First-principles data

We ran transition-state theory on rev-vdW-DF2//r2SCAN+rVV10 on SiH3(NSi2H6) adsorbed on amorphous Si3N4 with 4.3 NH2 and 4.3 NH per nm² (1.16 nm² cell, gas at 10 Pa) (remark: not checked against measurements; one patch of a glass that a learned potential made; the slab has a lower form) and found that its log10 of the equilibrium fractional coverage by the intact molecule, ignoring reactions (250 °C) is -8.1. When (cyclopentadienyl)trimethoxohafnium adsorbed on a full inhibitor layer of acetylacetone (enol) (bound by Hacac → C5H7O2* + ½ H2; 2.5 per nm²), less one molecule per cell, on clean Ru(0001) (10 Pa gas pressure, 1.57 nm² cell) is calculated with transition-state theory on rev-vdW-DF2//r2SCAN+rVV10 (remark: not checked against measurements; with estimated vibrations), the log10 of the equilibrium fractional coverage by the intact molecule, ignoring reactions (250 °C) is -10.6. When butanethiol adsorbed on SiO₂(101) (α-cristobalite, 4.9 single SiOH/nm²) (10 Pa gas pressure, 1.63 nm² cell) is calculated with transition-state theory on r2SCAN+rVV10 (remark: not checked against measurements), the log10 of the equilibrium fractional coverage by the intact molecule, ignoring reactions (250 °C) is -7.4. When (2,4-dimethylpentadienyl)(ethylcyclopentadienyl)ruthenium adsorbed on a full inhibitor layer of butanethiol (bound by BuSH → C4H9S* + ½ H2; 5.6 per nm²), less one molecule per cell, on TiN (100), bare (10 Pa gas pressure, 1.78 nm² cell) is calculated with transition-state theory on rev-vdW-DF2//r2SCAN+rVV10 (remark: not checked against measurements; its electronic state is in doubt; the reference layer relaxed to a lower form; with estimated vibrations), the log10 of the equilibrium fractional coverage by the intact molecule, ignoring reactions (250 °C) is -10.9.